GGA-PBEsol gives a neutral Ar interstitial in Ba4ZnAl [P4/mmm] (24-atom cell) a density of states within about 0.4 eV of the Fermi level of 0.902 states/eV per atom.
r2SCAN+D3(BJ) predicts that an isolated sheet of SiSbSe3 [R-3, #148] (1 layer) has an ionization energy of 5.6 eV.
r2SCAN meta-GGA predicts that a (100)-oriented SrAs surface [Immm, #71] (9.1 Å film) has an electron affinity of 2.5 eV.
r2SCANh gives SiO2 [P1] a computed widest gap near the Fermi level of 7.387 eV and a computed gap between filled and empty levels of 7.387 eV. In the lab, SiO2 (amorphous, fused silica) shows a band gap of 9.0 eV (298 K).
HSE06+D3(BJ) predicts that an isolated sheet of ordered PtS0.5Se1.5 [P21/m, #11] (1 layer) (remark: doubtful: this k-mesh is coarse for a metal) has an ionization energy of 6.2 eV.
DFT-LDA predicts that the neutral Si vacancy (VSi) (site 1 of 7) in ordered Ge0.5625Si0.4375 [Cm, #8] (48-atom cell, Si-rich) (remark: doubtful: it includes the strain energy of another functional's geometry) has a defect formation energy of 2.9 eV.
GGA-PBEsol gives the (010) surface of Rb4NiO4 [C2/m] (12.7 Å film) a net moment of 0.2 μB/atom.
HSE12s predicts that a (110)-oriented FeNi3 surface [P4/mmm, #123] (7.0 Å film) has a density of states within about 0.2 eV of the Fermi level of 0.272 states/eV per atom, a spin polarisation near the Fermi level of -7.80 % and a largest spin moment on one atom of 3.494 μB.
HSE06 hybrid DFT gives a (10-10)-oriented MoFe2 surface [P63/mmc, #194] (4.0 Å film) a density of states within about 0.2 eV of the Fermi level of 0.483 states/eV per atom, a spin polarisation near the Fermi level of -27.65 % and a largest spin moment on one atom of 3.373 μB.
mBEEF gives neutral B at an interstitial site (B_{i}) in Zr6C5 [C2/m, #12] (33-atom cell, C-rich) (remark: doubtful: it includes the strain energy of another functional's geometry) a defect formation energy of 0.1 eV.
r2SCAN meta-GGA predicts that IrSrO4 [C2/c, #15] has an energy of formation of -1.6 eV/atom.
r2SCAN+SOC predicts that the (101) surface of Sr2Pd [I4/mcm] (12.7 Å film) has a work function of 2.6 eV.